DFT results

D022 VPd3
functional: DFT-HSE06
remark: without LO-TO splitting
highest zone-center phonon frequency: 217 cm-1

TaCuPtPd in I-4m2, tetragonal
functional: DFT-PBEsol
remark: without LO-TO splitting
highest zone-center phonon frequency: 200 cm-1

CaAgI5Br in P1, triclinic
functional: DFT-PBEsol
remark: without LO-TO splitting
highest zone-center phonon frequency: 191 cm-1

L12 TaCo3, +0.75% (001) biaxial strain
functional: DFT-HSE06
remark: without LO-TO splitting
highest zone-center phonon frequency: 307 cm-1

CaGeS2 in Pm
functional: DFT-PBEsol
remark: without LO-TO splitting
highest zone-center phonon frequency: 271 cm-1

La2Zr2O5Te2 in I4/mmm
functional: MACE-MPA-0+D3(BJ) (machine-learned potential)
remark: doubtful: it relaxed to a cell whose proportions differ from the given one's by over 8%; without LO-TO splitting
highest zone-center phonon frequency: 780 cm-1

TaNb2Cr2Mo in Cmmm, +2.4% biaxial strain in the (010) plane, other dimensions held
functional: DFT-HSE06
remark: without LO-TO splitting
highest zone-center phonon frequency: 246 cm-1

RbMg4SbBi2 in P4/mmm, tetragonal
functional: r²SCAN+D3(BJ)-ATM
remark: without LO-TO splitting
highest zone-center phonon frequency: 272 cm-1